When CaB$_8$O$_{15}$H$_4$ [P2$_1$] is calculated with r²SCAN shifted to the HSE06 gap, the threshold energy for direct absorption of 1 per micrometer is 8.31 eV, the computed optical absorption onset relative to E$_g$ is 1.05 eV, the threshold energy for direct absorption of 10 per micrometer is 9.07 eV, the coefficient of direct absorption for 589 nm light is 0.00 per μm and the theoretical maximum power conversion efficiency of a 0.5 μm thick solar cell from direct absorption is 0.0 %.